{"compound": "Mg5STe4", "space_group": "Imm2", "method": "GW (G₀W₀@r2SCAN)", "theoretical band gap [eV]": 3.57}
{"compound": "Co2Ag3Al3", "space_group": "P4/mmm", "system": "at 7.5 GPa", "method": "PBEsol+DMFT", "theoretical band gap [eV]": 0.00}
{"compound": "NbTlAg2O4", "space_group": "No. 121", "system": "at the lattice parameters of Na2TlNbO4", "method": "GW (G₀W₀@PBEsol)", "theoretical band gap [eV]": 3.09}
{"compound": "VTiN2", "space_group": "No. 166", "method": "PBEsol", "theoretical band gap [eV]": 0.00}
{"compound": "AlAgS2", "space_group": "No. 33", "system": "[001] axis strained uniaxially by +1.5%", "method": "r2SCAN+SOC", "theoretical band gap [eV]": 2.59, "experiment": "unstrained AlAgS2 (chalcopyrite, I-42d): band gap 3.13 eV"}
{"compound": "Zr4N3", "space_group": "No. 12", "method": "HSE06", "theoretical band gap [eV]": 0.00}
{"compound": "MgCd2Se3", "space_group": "P3m1", "method": "WC", "theoretical band gap [eV]": 0.92}
{"compound": "ScInO3", "space_group": "P2/m", "system": "on the lattice of GaInO3", "method": "GAM", "theoretical band gap [eV]": 1.35}
{"compound": "ordered As2Se0.5S0.5", "space_group": "No. 164", "method": "r2SCAN+rVV10", "theoretical band gap [eV]": 0.00}
{"compound": "Mo2V3Nb2", "space_group": "No. 166", "method": "HSE12s", "theoretical band gap [eV]": 0.00}
{"compound": "ZnScCsF6", "space_group": "No. 149", "method": "HSE06", "theoretical band gap [eV]": 7.92}
{"compound": "Bi2S3", "space_group": "No. 11", "method": "HSE06", "theoretical band gap [eV]": 1.77, "experiment": "Bi2S3 (orthorhombic, Pnma): band gap 1.25 eV"}
{"compound": "In2Pd2AgNi", "space_group": "No. 156", "method": "BLYP", "theoretical band gap [eV]": 0.00}
{"compound": "MnK2GeF6", "space_group": "No. 148", "system": "two-up, one-down spin sequence", "method": "AM05", "theoretical band gap [eV]": 2.20}
{"compound": "Al2HfF8", "space_group": "No. 12", "system": "(010) in-plane biaxial strain of +2%", "method": "HSE06", "theoretical band gap [eV]": 3.99}
{"compound": "Ag3Ni", "space_group": "No. 129", "method": "MS2", "theoretical band gap [eV]": 0.00}